According to PBEsol, random substitution of iridium by sulfur in Ir in Fm-3m, no. 225 (12.0 defects per 100 lattice sites) (remark: many defects may have changed form on relaxing; not fully relaxed) has a shortest distance from S to the nearest S of 2.87 Å, a shortest distance from S to the nearest Ir of 2.25 Å and a shortest distance from Ir to the nearest Ir of 2.59 Å.